Simulation summary

Task: estimate the BEEF-vdW on rescaled rev-vdW-DF2 geometries result for oxygen diffusion from below toward the Rh(111) surface (6 O adatoms per cell (10.6 nm⁻²), the most weakly bound one resurfacing from its preferred site at most 2.15 Å deep to its preferred surface site while the rest remain adsorbed) (remark: not checked against measurements; the saddle leads to a state with a displaced host atom).
Answer: overall energy barrier without zero-point correction 0.35 eV

Q: What does r2SCAN+rVV10 give for a surface O atom (bonded to H and 2 Al; donating an H bond to Cl; 2.4 Å below the adsorbate-free surface's top heavy atom) beside intact adsorbed Si(nPr)Cl3 on amorphous Al2O3 with 7.2 OH per nm² (coverage 0.90 per nm²) (remark: one small patch, and a learned potential made the glass; the surface is metastable, as it has a lower form; at best metastable, as a reacted form is lower; a bond of the surface opens)?
A: The d(O–H) is 0.98 Å, the shortest O–Al bond length is 1.78 Å, the longest O–Al bond length is 1.80 Å and the r(H···Cl) as hydrogen-bond donor is 2.21 Å.

Q: What does RPA@PBEsol//r2SCAN+rVV10 give for HF on NH-terminated TiN(111), with 1 ML NH in the next-layer N sites (coverage 1.08 × 10¹⁴ cm⁻², molecular state) (remark: not checked against measurements; an idealized termination)?
A: The binding energy to the surface (negative if bound) is -0.33 eV.

Task: estimate the rev-vdW-DF2 result for Rh_3/SiO₂(101) (α-cristobalite, 4.9 Si-CH₃ nm⁻²) (lowest-energy geometry found, no chemical reaction with the support) (remark: the same calculation in r2SCAN+rVV10 missed its lab check; rests on an intact structure that is metastable against reacting with the surface).
Answer: formation energy per atom relative to the bulk metal 3.43 eV and binding energy per atom relative to free atoms (positive = bound) 2.68 eV

Task: estimate the rev-vdW-DF2 result for CCHCHCHC adsorbed on Al-terminated γ-TiAl(110) (remark: this method missed its lab check).
Answer: E_f (vs. CH₄(g), H₂(g)) 4.83 eV

Q: What does PBE0-D3(BJ)//ωB97X-D3(BJ) give for gaseous Hf(MeCp)2 (name: bis(methylcyclopentadienyl)hafnium) (remark: the singlet is spin-contaminated, so the true gap is probably about twice this; a ground state's spin is unsure)?
A: The ΔE(triplet → singlet) excluding zero-point energy is 0.06 eV.

Q: What does r2SCAN+rVV10 give for AsH₃ on Si(100)-(2×1) where every dimer carries one NH₂ on one atom and one H on the other, the NH₂ always on the same side of the row (coverage 0.85 × 10¹⁴ cm⁻², molecular state)?
A: The Bader charge on the adsorbate (net, positive for electron loss) is 0.01 e and the vacuum level shift ΔE_vac due to adsorption is 0.00 eV.

Task: estimate the DFT-LDA result for an antiparallel bilayer of H-WTe2 on H-MoTe2 sliding from AbA BaB to AbA CbC stacking (stacking listed bottom to top, anions in uppercase, layers strained to a common in-plane lattice constant) (remark: not checked against measurements).
Answer: lattice constant 3.470 Å, shift in the vacuum electrostatic potential step, Δ(V_above − V_below) -6.1 mV, magnitude of ΔP_2D/2 on switching (out-of-plane dipole per unit area) 0.027 pC/m, activation barrier Ea for lateral sliding from the AbA BaB stacking order 65.02 meV per unit cell, sliding energy barrier per unit area from AbA BaB stacking 6.237 meV Å⁻² and sliding energy barrier from AbA CbC stacking 1.24 meV per unit cell

Task: estimate the transition-state theory on rev-vdW-DF2//r2SCAN+rVV10 result for the reaction [C4H9O3P]H* + Hf(NMe2)4 → [C4H9O3P]Hf(NMe2)3* + HNMe2 (Hf(NMe2)4 = tetrakis(dimethylamido)hafnium) at a full inhibitor layer of butylphosphonic acid (bound by BuPO3H2 + OH* → PC4H10O3* + H2O; 3.3 per nm²), less one molecule per cell, on amorphous HfO₂ surface bearing 6.7 OH groups per nm² (lateral cell area 1.19 nm², under 10 Pa of gas) (remark: not checked against measurements; from a constrained structure, not a true saddle; one patch of a glass that a learned potential made; the top may be a constrained point on the way into the layer; the true top may be higher; with estimated vibrations).
Answer: log10[k(250 °C)/s⁻¹] for the adsorbed precursor state reacting 2.9

Task: estimate the rev-vdW-DF2 result for AlH₂Cl on the Al/Sc-terminated (111) surface of Al₃Sc (remark: some starts fell apart, so it may be short-lived).
Answer: shortest adsorbate-surface Al-Al bond length 2.66 Å, shortest Al–Sc bond length between adsorbate and surface 2.81 Å, shortest H–Al bond length between adsorbate and surface 1.81 Å, shortest H–Sc bond length between adsorbate and surface 2.05 Å, Al–Cl bond length in the adsorbate 2.12 Å and longest Al-H bond length in the adsorbate 1.74 Å

Q: What does r2SCAN meta-GGA give for an O atom (bonded to 3 Ga; to 1 In and 3 Ga without the defect; 3.04 Å from the defect) at interstitial H (charge +1; as a hydroxyl; nearest metals Ga at 2.4 Å, Ga at 2.6 Å, In at 2.6 Å, Ga at 2.8 Å and Ga at 2.9 Å) in In-Ga-Zn oxide (amorphous, 1:4:1 metal atomic ratio) (remark: not checked against measurements; a learned potential made the glass; includes a lasting rearrangement of the glass; without the cell's charged background, about 0.2 eV higher per unit of positive charge; with the core hole its sign may differ)?
A: The initial-state O 1s core-level shift (CLS) from the mean O binding energy in the defect-free film is 0.55 eV and the initial-state contribution to the O 1s binding energy shift, referenced to the same atom with no defect present is 0.44 eV.

Task: estimate the RPBE result for thallium at the Σ5 (310)[001] symmetric tilt grain boundary in fcc gold (solute coverage of one atom per 0.54 nm²) (remark: the same calculation in r2SCAN missed its lab check).
Answer: solute binding energy at the most stable site relative to a substitutional site in bulk Au, negative if bound -0.72 eV

Task: estimate the transition-state theory on r2SCAN+rVV10 result for HfCl4 adsorbed on a full inhibitor layer of tris(dimethylamino)(methyl)silane (bound by SiMe(NMe2)3 → SiC5H15N2* + C2H6N*; 1.3 per nm²) on bare W(110) (1.48 nm² cell, gas at 10 Pa) (remark: not checked against measurements; with estimated vibrations).
Answer: log10(equilibrium coverage) of the molecularly adsorbed species at 250 °C, as a fraction of sites and with reactions neglected -8.9

Q: What does DFT (PBEsol) give for wurtzite Al0.67Sc0.33N with Ga on 8.33% of the cation sites (stress-free, one quasi-random Al28Sc16Ga4N48 cell)?
A: The static relative permittivity εr normal to c at constant strain is 10.15 and the κ33 (static, fixed strain) is 14.00.

Q: What does ωB97M-V/SMD//B3LYP-D4 with 12 explicit outer waters plus a DLPNO-CCSD(T) correction found without them give for inner-sphere complex formation in water ([Ga(H₂O)₆]³⁺ + Cl⁻ ⇌ [GaCl(H₂O)₅]²⁺ + H₂O) (remark: the same calculation in ωB97M-V/SMD missed its lab check; the method's mean absolute error on like measurements is 2.3 log units)?
A: The log K for binding at 25 °C is -1.7.

Q: What does PBE0-D3(BJ)/SMD//B3LYP-D4 with no outer waters give for the aqueous conversion of [TiO(OH)4]²⁻ (distorted square pyramidal, singlet) to [Ti(OH)6]²⁻ (octahedral, singlet) (balanced by liquid water) (remark: not checked against measurements)?
A: The standard free energy change ΔG° at 25 °C is 25.0 kJ/mol.